Crystal	Space group	System	Functional	Energy gap Eg of the r²SCAN calculation used as input to G₀W₀ [eV]
titanium(III) oxide	Pbcn	start: r²SCAN	DFT (r2SCAN)	0.29